Calculations on Y2Pd3In5 (space group Cmc21) with DFT (r2SCAN) yield an In 5p orbital occupancy per atom of 2.1 and an occupied In 5p band center relative to the Fermi level of -2.87 eV.